Calculated properties

* SiO2 on (1-100) 4H-SiC, added C atom (bonded to 3 C at 1.55 to 1.57 Å; 2.3 Å into the 4H-SiC from the interface) at C on Si's site (charge -1; spin moment 1 μB; 2.3 Å into the 4H-SiC from the interface) in a stack: HSE06 ΔSCF (remark: atoms' shifts narrowly missed their lab check; one small model of the interface; the mean of any spin-split line; includes a move of the unpaired electrons, which photoemission may not show) C 1s XPS chemical shift from the mean binding energy in the defect-free 4H-SiC interior 1.46 eV
* zinc-blende InP, Va_P-C_P complex, charge 0, atom: C with 4 In at 2.18 to 2.26 Å, part of the defect: r2SCAN ΔSCF (remark: such values missed their lab check; one k-point can split like atoms by about 0.3 eV) C 1s core-level binding energy shift relative to substitutional C on the P site in charge state -1 0.40 eV, C 1s BE shift due to initial-state effects, relative to the C-on-P defect at q = -1 0.41 eV, final-state component of the C 1s CLS (vs. C_P with q = -1) -0.01 eV
* 4H-SiC (P63mc), C on Si's site next to Mg on Si's site, 4H polytype, charge -2, on the Si site with 4 C at 1.88 to 1.89 Å, atom: C with 3 Si at 1.80 to 1.81 Å and 1 Mg at 2.08 Å, 2.1 Å from the defect: PBEsol ΔSCF on r2SCAN geometries (remark: such values missed their lab check) C 1s binding energy shift with respect to the corresponding site in the pristine bulk -1.94 eV, C 1s core-level binding energy shift relative to the average over C sites in the perfect crystal -1.97 eV
* bare Co(0001) slab, C atom (bonded to O and 2 C, and to Co of the surface) of intact adsorbed acetone, coverage 1.19 per nm²: PBEsol ΔSCF on r2SCAN+rVV10 geometries (remark: not checked against measurements) core-level C 1s binding-energy shift (relative to C bonded to O and 2 C in gaseous acetone, after adding the adsorbate-free surface's work function) -3.36 eV
* (0001)-oriented α-Al2O3 with its surface hydroxylated to 15.3 bridging OH per nm², C atom (in a molecule with no bond to the surface; bonded to H, 2 C and Ru; one of 4 alike) of intact adsorbed tricarbonyl(1,3-cyclohexadiene)ruthenium, coverage 0.73 per nm²: HSE06 ΔSCF on r2SCAN+rVV10 geometries (remark: not checked against measurements) core-level C 1s binding-energy shift (relative to C bonded to H, 2 C and Ru in gaseous Ru(chd)(CO)3, a mean over 4 such atoms) -1.28 eV
* OH-terminated amorphous SiO2 (4.1 OH nm⁻²), C atom (in C2H7O2Si; bonded to 3 H and Si) of the adsorbed product of the step O-SiMe(OMe)2* + H2O → O-SiMe(OH)(OMe)* + MeOH (earlier: SiMe(OMe)3 binds at O-H and loses OMe as MeOH), coverage 0.69 per nm²: HSE06 ΔSCF on r2SCAN+rVV10 geometries (remark: not checked against measurements; one small patch, and a learned potential made the glass; the surface is metastable, as it has a lower form; the product may have lower forms) core-level C 1s binding-energy shift (relative to C bonded to 3 H and Si in gaseous SiMe(OMe)3) 0.05 eV
* bare C54-TiSi2(001), C atom (bonded to 2 C and N; one of 2 alike) of intact adsorbed benzotriazole, coverage 0.64 per nm²: PBEsol ΔSCF on r2SCAN+rVV10 geometries (remark: not checked against measurements; the thin slab distorts; the surface is metastable, as it has a lower form) core-level C 1s binding-energy shift (relative to C bonded to N and 2 C in gaseous benzotriazole, a mean over 2 such atoms, after adding the adsorbate-free surface's work function) -1.98 eV
* clean m-HfO2(-111), C atom (in C2H6N; bonded to 3 H and N; one of 2 alike) of the adsorbed product of the step Hf(NMe2)4 → Hf(NMe2)3* + NMe2*, coverage 0.76 per nm²: PBEsol ΔSCF on r2SCAN+rVV10 geometries (remark: not checked against measurements; the product may have lower forms) core-level C 1s binding-energy shift relative to C bonded to 3 H and N in gaseous Hf(NMe2)4, a mean over 8 such atoms -0.99 eV
* Si(100)-(2×1) slab with one OH at the same end of every dimer in a row and one H at the opposite end, C atom (in a molecule with no bond to the surface; bonded to 3 C) of intact adsorbed benzaldehyde, coverage 0.85 per nm²: r2SCAN ΔSCF on r2SCAN+rVV10 geometries (remark: not checked against measurements; the surface is metastable, as it has a lower form; at best metastable, as a reacted form is lower; less sure, as electrons probably drifted into a level that the hole pulls down) core-level C 1s binding-energy shift (relative to C bonded to 3 C in gaseous benzaldehyde) -0.55 eV, final-state (screening) part of the C 1s shift (relative to C bonded to 3 C in gaseous benzaldehyde) -1.16 eV
* bare rutile SnO2(110), C atom (in C3H9Si; bonded to 3 H and Si; C-Si 1.85 Å; one of 2 alike) of reacted SiMe3Cl (split into C3H9Si (on O) and Cl (on Sn)), coverage 0.78 per nm²: HSE06 ΔSCF on r2SCAN+rVV10 geometries (remark: not checked against measurements; other products may be lower) ΔBE(C 1s) vs. C bonded to 3 H and 1 Si in Me3SiCl(g) -0.61 eV
* clean m-ZrO2(-111), C atom (in C4H9S; bonded to 3 H and C) of reacted BuSH (split into C4H9S (on Zr) and H (on O)), coverage 0.75 per nm²: r2SCAN ΔSCF on r2SCAN+rVV10 geometries (remark: not checked against measurements; other products may be lower) core-level C 1s binding-energy shift (relative to C bonded to 3 H and C in gaseous BuSH) -0.76 eV, initial-state part of the C 1s shift (relative to C bonded to 3 H and C in gaseous BuSH) 0.32 eV, final-state (screening) part of the C 1s shift (relative to C bonded to 3 H and C in gaseous BuSH) -1.08 eV
* bare (111) surface of cubic bixbyite Y2O3, C atom (in C3H9Si; bonded to 3 H and Si, and to Y of the surface) of reacted SiMe3Cl (split into C3H9Si (on O and Y) and Cl (on Y)), coverage 0.52 per nm²: HSE06 ΔSCF on r2SCAN+rVV10 geometries (remark: not checked against measurements; other products may be lower) ΔBE(C 1s) vs. C bonded to 3 H and 1 Si in Me3SiCl(g) -0.49 eV
* clean anatase TiO2(101), C atom (in C2H6N; bonded to 3 H and N; one of 4 alike) of the adsorbed product of the step Hf(NMe2)3* → Hf(NMe2)2* + NMe2* (earlier: Hf(NMe2)4 dissociates at its bond to NMe2), coverage 0.86 per nm²: r2SCAN ΔSCF on r2SCAN+rVV10 geometries (remark: not checked against measurements; the product may have lower forms) core-level C 1s binding-energy shift relative to C bonded to 3 H and N in gaseous Hf(NMe2)4, a mean over 8 such atoms -0.36 eV, initial-state part of the C 1s shift relative to C bonded to 3 H and N in gaseous Hf(NMe2)4, a mean over 8 such atoms 0.99 eV, final-state (screening) contribution to the C 1s core-level shift relative to C bonded to 3 H and N in gaseous Hf(NMe2)4, a mean over 8 such atoms -1.35 eV
* bare Cu(111) slab, C atom (bonded to 3 F and C; one of 2 alike) of intact adsorbed hexafluoroacetylacetone (enol), coverage 1.14 per nm²: PBEsol ΔSCF on r2SCAN+rVV10 geometries (remark: not checked against measurements) core-level C 1s binding-energy shift (relative to C bonded to 3 F and C in gaseous Hhfac, a mean over 2 such atoms, after adding the adsorbate-free surface's work function) -2.75 eV
* bare W(110), C atom (bonded to 2 H, C and I) of intact adsorbed EtI, coverage 0.88 per nm²: r2SCAN ΔSCF on r2SCAN+rVV10 geometries (remark: not checked against measurements; at best metastable, as a reacted form is lower) core-level C 1s binding-energy shift (relative to C bonded to 2 H, C and I in gaseous EtI, after adding the adsorbate-free surface's work function) -2.76 eV, initial-state part of the C 1s shift (relative to C bonded to 2 H, C and I in gaseous EtI, after adding the adsorbate-free surface's work function) 0.77 eV, final-state (screening) part of the C 1s shift (relative to C bonded to 2 H, C and I in gaseous EtI, after adding the adsorbate-free surface's work function) -3.53 eV
* bare Mo(110), C atom (bonded to H and 2 C, and to 2 Mo of the surface) of intact adsorbed 2,2,6,6-tetramethyl-3,5-heptanedione (enol), coverage 0.65 per nm²: PBEsol ΔSCF on r2SCAN+rVV10 geometries (remark: not checked against measurements) core-level C 1s binding-energy shift (relative to C bonded to H and 2 C in gaseous Hthd, after adding the adsorbate-free surface's work function) -0.66 eV
* bare (111) surface of cubic bixbyite In2O3, C atom (bonded to 3 H and C) of intact adsorbed acetic acid, coverage 0.56 per nm²: HSE06 ΔSCF on r2SCAN+rVV10 geometries (remark: not checked against measurements; at best metastable, as a reacted form is lower) C 1s CLS vs. the C site with 3 H and one C as bonded neighbors in gas-phase AcOH -2.50 eV
* bare Ru(0001), C atom (in C9H15Pt; bonded to 3 H and Pt; one of 3 alike) of the adsorbed product of the step Pt(MeCp)Me3 → C9H15Pt* + H* (Pt(MeCp)Me3 dissociates at a C-H bond of the ring's methyl), coverage 0.99 per nm²: PBEsol ΔSCF on r2SCAN+rVV10 geometries (remark: not checked against measurements; the product may have lower forms; a charge-transfer final state, so the main line may lie higher) C 1s binding energy plus the adsorbate-free surface's work function, minus the 1s binding energy of C bonded to 3 H and Pt in gas-phase Pt(MeCp)Me3 0.25 eV
* a-Si3N4 with 4.3 F/nm² and 4.3 NH/nm², C atom (in C2H3O2; bonded to 2 O and C) of reacted acetic acid (split into C2H3O2 (on Si) and H (on N)), coverage 0.86 per nm²: HSE06 ΔSCF on r2SCAN+rVV10 geometries (remark: not checked against measurements; one small patch, and a learned potential made the glass; the surface is metastable, as it has a lower form; other products may be lower; less sure, as electrons probably drifted into a level that the hole pulls down) C 1s CLS vs. the C site with 2 O and one C as bonded neighbors in gas-phase AcOH -1.17 eV
* bare GaN(10-10), C atom (bonded to H and 2 C; C-C 1.38 to 1.43 Å) of intact adsorbed Pt(MeCp)Me3, coverage 1.01 per nm²: PBEsol ΔSCF on r2SCAN+rVV10 geometries (remark: not checked against measurements; partly dissociated, with a bond stretched by over 18%; at best metastable, as a reacted form is lower) core-level C 1s binding-energy shift (relative to C bonded to H, 2 C and Pt in gaseous Pt(MeCp)Me3, 1.41, 1.43 and 2.33 Å from its heavy neighbours) -1.12 eV
* OH-terminated amorphous InGaZnO4 (6.9 OH nm⁻²), C atom (bonded to 3 H and C; one of 4 alike) of intact adsorbed Hf(NEtMe)4, coverage 0.43 per nm²: r2SCAN ΔSCF on r2SCAN+rVV10 geometries (remark: not checked against measurements; one small patch, and a learned potential made the glass; the surface is metastable, as it has a lower form; at best metastable, as a reacted form is lower) BE(C 1s) − BE(C 1s of C bonded to 3 H and one C in Hf(NEtMe)4 gas) -0.30 eV, ΔEIS(C 1s) vs. C bonded to 3 H and C in gaseous Hf(NEtMe)4 0.36 eV, ΔBE_final(C 1s) vs. gas-phase TEMAHf, C with 3 H and C neighbours -0.66 eV
* amorphous Si2N2O surface bearing 1.7 NH2, 3.4 OH and 3.4 NH nm⁻², C atom (bonded to 3 H and Ga; one of 3 alike) of intact adsorbed GaMe3, coverage 0.85 per nm²: r2SCAN ΔSCF on r2SCAN+rVV10 geometries (remark: not checked against measurements; one small patch, and a learned potential made the glass; the surface is metastable, as it has a lower form) C 1s XPS chemical shift vs. gas-phase Ga(CH3)3 (C bonded to 3 H and Ga) -1.40 eV, ground-state (initial-state) contribution to the C 1s CLS relative to C bonded to 3 H and Ga in gas-phase GaMe3 -0.42 eV, final-state (screening) contribution to the C 1s core-level shift relative to C bonded to 3 H and Ga in gaseous GaMe3 -0.98 eV
* bare AlN (10-10) substrate, C atom (in C2H6N; bonded to 3 H and N; C-N 1.46 Å) of reacted Sn(NMe2)4 (split into C4H12N2Sn (on Al and N), C2H6N (on Al and N) and C2H6N (on Al)), coverage 0.59 per nm²: HSE06 ΔSCF on r2SCAN+rVV10 geometries (remark: not checked against measurements; other products may be lower) C 1s BE shift vs. C bonded to 3 H and N in Sn(NMe2)4(g) -0.91 eV
* 0.25 ML O(fcc)/Ir(111)-(2×2), C atom (bonded to 3 H and Si; one of 3 alike) of intact adsorbed SiMe3(OMe), coverage 0.98 per nm²: PBEsol ΔSCF on r2SCAN+rVV10 geometries (remark: not checked against measurements; a bond of the surface opens; the hole is probably overscreened in this small cell) core-level C 1s binding-energy shift (relative to C bonded to 3 H and Si in gaseous SiMe3(OMe), after adding the adsorbate-free surface's work function) 0.28 eV
* clean cubic TaN(100) in a distorted geometry, C atom (in CH3; bonded to 3 H, and to Ta of the surface) of reacted CH3F (split into CH3 (on Ta) and F (on Ta)), coverage 0.65 per nm²: r2SCAN ΔSCF on r2SCAN+rVV10 geometries (remark: not checked against measurements; the thin slab distorts; the surface is metastable, as it has a lower form; the slab is probably too thin, so it may be 0.4 eV off; other products may be lower) vacuum-referenced C 1s BE shift (adsorbate-free substrate's work function added) from the gas-phase CH3F value for C with bonds to 3 H and F -7.16 eV, initial-state part of the C 1s shift (relative to C bonded to 3 H and F in gaseous CH3F, after adding the adsorbate-free surface's work function) -3.63 eV, final-state (screening) part of the C 1s shift (relative to C bonded to 3 H and F in gaseous CH3F, after adding the adsorbate-free surface's work function) -3.53 eV
* bare NiSi(010), in the setting Pnma, whose b is the shortest axis, C atom (bonded to 3 H and C; one of 4 alike) of intact adsorbed Zr(NEtMe)4, coverage 0.44 per nm²: PBEsol ΔSCF on r2SCAN+rVV10 geometries (remark: not checked against measurements; the thin slab distorts; the surface is metastable, as it has a lower form; partly dissociated, with a bond stretched by over 18%) core-level C 1s binding-energy shift (relative to C bonded to 3 H and C in gaseous Zr(NEtMe)4, after adding the adsorbate-free surface's work function) -0.77 eV
* bare Ta(110) slab, C atom (in C6H14NSi; bonded to 3 H and C; one of 4 alike) of reacted SiH3(NiPr2) (split into C6H14NSi (on Ta) and 3 × H (on Ta)), coverage 0.81 per nm²: r2SCAN ΔSCF on r2SCAN+rVV10 geometries (remark: not checked against measurements; other products may be lower; the hole is probably overscreened in this small cell; a charge-transfer final state, so the main line may lie higher) C 1s binding energy shift with respect to C bound to 3 H and another C in gaseous SiH3(NiPr2) (adsorbate-free surface's work function added) -0.80 eV, final-state contribution ΔE_final to the C 1s BE shift from C bonded to 3 H and C in gaseous SiH3(NiPr2) (vacuum-referenced by adding the adsorbate-free surface's work function) -1.46 eV